[GGA-PBEsol] Eu2PBr [R-3m], -1% uniaxial strain along [11-20]: mean magnitude of the group velocity on the Fermi surface = 0.500 10⁵ m/s, spin polarization ratio near the Fermi energy = 95.02 %, maximum local spin moment = 6.558 Bohr magnetons, strain energy per atom = 0.636 meV/atom, longitudinal stress in uniaxial tension (+) or compression (−) = -0.629 GPa
[rev-vdW-DF2] AsS [P6₃/mmc], at 4.5 GPa (remark: doubtful): mean magnitude of the group velocity on the Fermi surface = 8.999 10⁵ m/s
[r²SCAN] InAs (indium arsenide) [P6̄m2] (remark: doubtful): mean magnitude of the group velocity on the Fermi surface = 9.695 10⁵ m/s
[rSCAN] PdTe (palladium telluride) [F4̄3m] (remark: doubtful): mean magnitude of the group velocity on the Fermi surface = 7.546 10⁵ m/s
[TM] RuPd3 [Pm-3m], on the lattice of FePd3 (remark: doubtful): mean magnitude of the group velocity on the Fermi surface = 3.389 10⁵ m/s
[DFT-LDA] CsCl-type IrAl, -0.75% uniaxial strain along [001] (remark: doubtful): mean magnitude of the group velocity on the Fermi surface = 3.876 10⁵ m/s
[r²SCAN] BS [P6₃mc] (remark: doubtful): mean magnitude of the group velocity on the Fermi surface = 7.400 10⁵ m/s
[DFT-LDA] intermetallic InBi [P6̄m2], +2% uniaxial strain along [0001]: mean magnitude of the group velocity on the Fermi surface = 9.234 10⁵ m/s